Computed values

* NaTaO₃ (perovskite), (111) layer biaxially strained by -2%, P21/c space group: r2SCAN+rVV10 (remark: not checked against measurements) strain energy relative to the unstrained cell 34.5 meV per formula unit, mean of the two in-plane principal stresses (tension taken as positive) -5.3 GPa
* cubic gallium(III) phosphide, Te-on-P substitution paired with the Ga vacancy, charge +1, spin 3/2, about C3v symmetry, nucleus: Ga with 4 P at 2.35 to 2.36 Å, 2.35 Å from the atom with the most spin, mean of 6 alike: DD-PBE0 on HSE06 geometries (remark: the ground state is unsure; the isotropic part lacks core polarization) A_iso(⁶⁹Ga) -18.4 MHz, ⁶⁹Ga anisotropic hyperfine parameter b (A∥ = a + 2b) 1.08 MHz
* InSb (F-43m) with S on 6.25% of the Sb sites (9.0×10²⁰ cm⁻³), periodic array of neutral dopants, at the undoped r2SCAN+rVV10 lattice, no spin-orbit coupling: HSE06 on r2SCAN geometries (remark: not checked against measurements; the sampled k-points may miss some valleys) penetration of the Fermi level into the conduction band of the impurity-free host with as many electrons in a uniform positive background 1.131 eV
* interstitial Ag in PSG, P/Si = 0.125, in charge state 0, mean value across supercells: r2SCAN+rVV10 on r2SCAN geometries (remark: not checked against measurements; the glass is a bond-switching model) migration barrier over 10 Å from the lowest-energy site 0.89 eV
* a-La₂O₃/a-HfO₂ interface with a nearby oxygen vacancy, 0.5 Å into the amorphous La2O3 from interface 1, total charge +2, reaction: among the atoms of H in the O vacancy + H on a nearby anion, a step that breaks La-O, La-O, La-O, La-O, La-H, Hf-O, Hf-H and O-H and forms La-H, La-O, La-O, La-O, La-H, La-H, O-H, Hf-O and Hf-H: HISS + transition-state theory with a kT/h prefactor (remark: one path at one site in one model; a more direct path may be much lower; may include a change elsewhere in the stack; the reactants have a lower arrangement; not checked against measurements) log10(k_f/s⁻¹) with zero-point energy correction at 125 °C 0.0, log10(k_f/s⁻¹) with zero-point energy correction at 400 °C 5.5
* a-GeS₂, one CO molecule, solute at rest in its lowest-energy site in one amorphous cell, centred 3.73 Å from the nearest atom of the solute-free host, minimum solute–host separation r(O–S) = 3.42 Å: r2SCAN+rVV10 (remark: a learned potential made the glass) highest harmonic vibrational wavenumber of the guest in the rigid glass 2180 cm^-1, 2nd largest harmonic wavenumber of the guest species with the host immobilized 100 cm^-1, ω_harm of the guest (3rd highest mode, fixed host) 90 cm^-1, ω_harm of the guest (4th highest mode, fixed host) 60 cm^-1, ω_harm of the guest (5th highest mode, fixed host) 60 cm^-1
* ScAl (Pm3̄m), vacancy-mediated migration of Ag, Al-substitutional, in a pair with V_Al, rich limits at Δμ_i = 0 or zero vacancy formation energy, whichever is reached first, without other compounds: DFT (r2SCAN) (remark: this method missed its lab check; the whole cell distorts, so it may depend on the cell's size; an upper bound; diffusion in real samples may be far faster) Sc-rich activation energy for diffusion via equilibrium vacancies 3.18 eV, Al-rich activation energy for diffusion via equilibrium vacancies 4.17 eV
* Mg_Ta in a-Ta₃₉Al₁₄N₄₇, averaged over sites: RPBE on r2SCAN geometries (remark: not checked against measurements; a learned potential made the glass) substitution energy relative to bulk Mg and bulk Ta 0.42 eV
* hydrolytic cleavage of the germanium–silicon bond of the SiGe model compound Ge(SiH₃)(OH)₂-SiH₃ by H2O in an aqueous medium, 1 extra explicit H2O, pure water with no added etchant, direct, adduct-free: r2SCAN-D4/SMD//B3LYP-D4 (remark: this method missed its lab check; ωB97M-V's barriers for Ge and SiGe are far above those from measured etch rates) ΔG‡(25 °C, largest rise from reactants or any earlier minimum) 158.7 kJ mol⁻¹, log10 of the Eyring rate constant per bond (s⁻¹) in pure water at 25 °C -15.0
* hydroxylated β-Ga2O3(010), with 5.8 terminal OH and 5.8 bridging OH per nm², surface O atom (bonded to 2 Ga; accepting an H bond from N, accepting an H bond from O; 1.7 Å below the adsorbate-free surface's top heavy atom) beside reacted HfCp(NMe2)3 (turned into C11H25HfN3 (with H2 from the slab, on O)), coverage 0.73 per nm²: r2SCAN+rVV10 (remark: other products may be lower) minimum bond distance r_min(O–Ga) 1.81 Å, d_max(O–Ga) 1.84 Å, H-to-acceptor distance in the hydrogen bond received from oxygen 1.85 Å, H-to-acceptor distance in the hydrogen bond received from nitrogen 2.00 Å
* a-SiO₂ of ordinary density, built by bond switching, containing one interstitial Mo atom, q = 0, ensemble mean over amorphous models, lowest-energy site in each: DFT (r2SCAN) (remark: this method missed its lab check; the glass is a bond-switching model) separation of the molybdenum atom from its closest neighbor 1.96 Å
* aminated m-HfO₂(001) with 3.8 bridging NH₂/nm² and 3.8 bridging OH/nm², O atom (bonded to C, and to Hf of the surface; accepting an H bond from N) of intact adsorbed CO2, adsorption density 0.95 nm⁻²: HSE06 ΔSCF on r2SCAN+rVV10 geometries (remark: not checked against measurements; the surface is metastable, as it has a lower form; at best metastable, as a reacted form is lower) ΔBE(O 1s) vs. O bonded to C in CO₂(g) -5.58 eV
* orthorhombic (Pca2_1) Hf₀.₅Zr₀.₅O₂(111) ferroelectric capacitor with Ru(0001) electrodes at zero bias, 6-cation-layer film, cation-ordered, strained hcp Ru electrodes matching the film, abrupt single domain, cubic fluorite taken as zero polarization, Pt in place of Ru in the top electrode's first plane, the top interface at the head of P: PBEsol with a finer k-mesh on r2SCAN+rVV10 geometries (remark: the same calculation in HSE06 missed its lab check) electron injection barrier at the electrode from which the polarization points away 1.56 eV, E_C − E_F at the interface that the polarisation points towards 1.84 eV, Φ_p (P pointing away from the interface) 2.46 eV, hole Schottky barrier height with polarization pointing toward the interface 2.18 eV
* rocksalt zirconium mononitride (Fm3̄m), vacancy-assisted diffusion of substitutional Cu on Zr sites, path: the lowest for long-range travel: DFT (r2SCAN) (remark: not checked against measurements) lowest principal value of the migration dipole tensor, P_saddle − ⟨P_ground⟩ with the ground state averaged over its orientations (positive when it dilates the lattice) -4.8 eV, intermediate principal component of the activation elastic dipole, saddle point minus orientation-averaged ground state (positive if it expands the crystal) 2.2 eV, largest eigenvalue of ΔP_ij = P_ij(saddle) − ⟨P_ij(ground state)⟩ averaged over orientations (positive for lattice expansion) 13.8 eV
* P adsorbed on Mo(100), P coverage 1.3 atoms/nm², lowest-energy site: rev-vdW-DF2 Δr_max (host atoms) 0.30 Å, host-lattice strain energy 0.30 eV
* uncoated wurtzite-phase ZnO (101̄0), ordered monolayer of the carboxylic acid C13H23F3O2 (R-COOH → RCOO* + H*, R = 12,12,12-trifluorododecyl, H* on a surface anion), packing density 2.39 molecules/nm², 2 per supercell: BEEF-vdW on rev-vdW-DF2 geometries (remark: not checked against measurements) reaction energy per molecule relative to the uncoated surface and gas-phase molecules (negative = favorable) -3.03 eV
* W (tungsten) (Pm3̄n), Br trapped at a vacancy, most stable of the inequivalent W sites, vacancies equilibrated, in 1 bar of Br₂, assuming no compound precipitates: DFT (r2SCAN) (remark: not checked against measurements) log₁₀ solubility of Br (Br/host atomic ratio) at 100 °C -74.1, log₁₀ solubility of Br (Br/host atomic ratio) at 400 °C -42.9, log₁₀ solubility of Br (Br/host atomic ratio) at 800 °C -28.4
* α-PdCl₂ (110), reaction Pd(NMe3)* + 2 Cl* → Pd vacancy + PdCl2(NMe3)(g) at a top Pd atom (originally bonded to 4 Cl), 1.55 nm² surface cell: HSE06-D3(BJ)//r2SCAN+rVV10 (remark: not checked against measurements; a state may be metastable) desorption energy of the volatile etch product 4.13 eV
* single adatom of Ti at a step of type A (square microfacet) on Ir(111): transition-state theory on r2SCAN+rVV10 (remark: this method missed its lab check on barriers) hopping rate per path along the step edge, at its foot, at 25 °C 2.9 s⁻¹, hopping rate per path along the step edge, at its foot, at 100 °C 820 s⁻¹, hopping rate per path along the step edge, at its foot, at 250 °C 510000 s⁻¹, hopping rate per path along the step edge, at its foot, at 400 °C 1.8e+07 s⁻¹
* Ni₃Si (trinickel silicide) (Pm3̄m), migration of the Ni vacancy, matrix self-diffusion: RPBE on r2SCAN geometries (remark: not checked against measurements; an upper bound; activation energies built on it missed their lab check) migration energy for three-dimensional diffusion 0.95 eV
* gaseous GeMe3(Me-amd), name: (N,N'-dimethylacetamidinato)trimethylgermane: binary-encounter-Bethe (BEB) theory on G0W0 levels//ωB97X-D3(BJ) (remark: not checked against measurements) total ionization cross section at an incident electron energy of 8 eV 0.0224 Å², total ionization cross section at an incident electron energy of 10 eV 0.542 Å², total ionization cross section at an incident electron energy of 12 eV 1.71 Å², total ionization cross section at an incident electron energy of 15 eV 4.59 Å², total ionization cross section at an incident electron energy of 20 eV 11.4 Å², total ionization cross section at an incident electron energy of 30 eV 21.0 Å²
* pseudomorphic Si0.5Ge0.5 on Si(001), Si atom (bonded to 2 Si at 2.35 to 2.41 Å and 1 Ge at 2.40 Å; 2.1 Å from the defect's centre; 6.2 Å into the Si0.5Ge0.5 from the interface) at a Ge vacancy (charge -1; spin moment 1 μB; 4.9 Å into the Si0.5Ge0.5 from the interface) in a stack: HSE06 ΔSCF (remark: atoms' shifts narrowly missed their lab check; one small model of the interface; the mean of any spin-split line; includes a move of the unpaired electrons, which photoemission may not show; the frozen core made Si's shifts 12% too large in test molecules) Si 2p core-level shift relative to the same atom in the defect-free structure -0.81 eV
* alpha-gallium(III) nitride, In-on-Ga substitution paired with the N self-interstitial, μ_tot(q = +1) = 2 μB, μ_tot(q = 0) = 1 μB, q = 0 in a metastable atomic configuration: HISS (remark: the pair isn't bound at some charges; other motions may carry the capture; such barriers missed their lab check, and real ones can be far lower) Marcus electron-capture barrier, q = +1 0.09 eV
* aqueous cleavage of the Ga-O bond of Ga(OH)2(H2O)-OZn(OH)(H2O)2 (a cluster model of an oxide of In, Ga, Zn or Sn, such as IGZO or ITO) by HF with H3O⁺, 3 extra explicit H2O, [preassociated etchant] = 1 M, via initial coordination of the entering group to the metal: r2SCAN-D4/SMD//B3LYP-D4 (remark: this method missed its lab check; the change with temperature is unreliable; the metal has fewer neighbors than in many solids, so may react far more easily than its film; the metal may hold too few waters; ωB97M-V's barriers on metals are below measured ones; forms with a further bridge, which can be much lower, were left out) base-10 logarithm of the per-bond Eyring rate in s⁻¹ at 80 °C and a pre-associated etchant concentration of 1 mol L⁻¹ 7.6
* amorphous SiO₂ containing one OH for every six silicon atoms (simulated as Si₃₆O₇₅H₆), reaction Si-O + HBr → Si-Br + H-O of one molecule with one Si-O bond, one representative site, d(Si–O) = 1.61 Å, ∠Si–O–Si = 170°, attacked Si bound to 4 O, leaving O to 2 Si: r2SCAN on r2SCAN+rVV10 geometries (remark: not checked against measurements; the glass is a bond-switching model) encounter complex energy relative to the infinitely separated molecule and glass 0.09 eV
* gas-phase dissociative electron attachment e⁻ + Co(CO)(NO)(PMe3) → Co(CO)(NO)⁻ + PMe3: ωB97M-V//ωB97X-D3(BJ) (remark: not checked against measurements; spin-contaminated) thermodynamic threshold energy at 0 K 0.02 eV
* a shorted capacitor of polar (Pca21) HfO2 (001) between Ti-ended TiN(111) electrodes, 8 cation planes thick, rock-salt TiN strained to fit the film, abrupt single-domain model, polarization counted from cubic fluorite, polarized from bottom to top, with one O moved from the film's outermost layer into the electrode at the top interface, one per 79 Å², neutral cell, planes counted from the interface that the polarization points away from: r2SCAN+rVV10 (remark: not checked against measurements; an electrode reconstructed; the defect may be spread over several sites) DOS at the Fermi level in cation layer 1 0.22 per eV per cation, DOS at the Fermi level in cation layer 2 0.010 per eV per cation, DOS at the Fermi level in cation layer 3 0.0012 per eV per cation, DOS at the Fermi level in cation layer 4 0.00011 per eV per cation, DOS at the Fermi level in cation layer 5 0.00022 per eV per cation, DOS at the Fermi level in cation layer 6 0.0027 per eV per cation
* the reaction AlH2Cl* → AlHCl* + H* on Al/Cu-terminated θ-CuAl2(101): harmonic transition-state theory on optB88-vdW//rev-vdW-DF2 (remark: the same calculation in rev-vdW-DF2 missed its lab check on barriers) log10 k_f(200 °C) in s⁻¹ 11.1, log10 k_f(300 °C) in s⁻¹ 11.4, log10 k_f(400 °C) in s⁻¹ 11.7, log10 of the reverse rate coefficient in s⁻¹ per surface site at 300 °C, for unit coverages of the reacting species 10.0, log10 of the reaction probability per incident gas molecule at 300 °C 0.0
* S solute at the Σ7(0001) twist GB in hcp Ru, occupying Ru lattice sites, 0.75 solutes per nm²: PBEsol + Landauer transport (remark: the same calculation in r2SCAN missed its lab check on pure metals' clean boundaries; may not be converged) increase in resistance-area product over the clean boundary 0.006 fΩ m², RA 0.631 fΩ m², average reflection probability R 51.4 %, G/A (Landauer) 0.8147 ×10¹⁵ S/m²
* pristine α-Al₂O₃(0001), surface O atom (bonded to 5 Al; 2.2 Å below the adsorbate-free surface's top heavy atom; one of 2 alike) beside reacted SiCl2 (split into Si (on O) and 2 × Cl (on Al)), adsorption density 0.73 nm⁻²: HSE06 ΔSCF on r2SCAN+rVV10 geometries (remark: its lab check passed, but had no case like this; other products may be lower) O 1s BE (vs. E_vac of the adsorbate-free surface, one-point calibration to experiment) 535.61 eV, O 1s chemical shift referenced to the substrate's own O 1s line 0.38 eV
* MgZn7Se8 (F-43m), interstitial Ta, an ordered alloy: r2SCAN with HSE06 band edges (remark: a lower state may be missing; such peaks were too low in GaN) peak photon energy emitted if hole capture by the +1 charge state is radiative 1.44 eV
* β-Si₃N₄(0001) with NH₂ at 6.0 × 10¹⁴ cm⁻² and NH at 6.0 × 10¹⁴ cm⁻², reaction N-H* + N-Ti(NMe2)3* → (N)2Ti(NMe2)2* + HNMe2 (later ligand exchange; following N-H* + Ti(NMe2)4 → N-Ti(NMe2)3* + HNMe2; the grafted Ti is bonded to one NH of the surface), 1.50 nm² supercell: transition-state theory on HSE06-D3(BJ)//r2SCAN+rVV10 (remark: r2SCAN+rVV10 missed its lab check on barriers; may be largely strain) base-10 logarithm of the rate constant in s⁻¹ for crossing the activation barrier at 100 °C -2.5, base-10 logarithm of the rate constant in s⁻¹ for crossing the activation barrier at 200 °C 0.7, base-10 logarithm of the rate constant in s⁻¹ for crossing the activation barrier at 300 °C 2.8, base-10 logarithm of the rate constant in s⁻¹ for crossing the activation barrier at 400 °C 4.3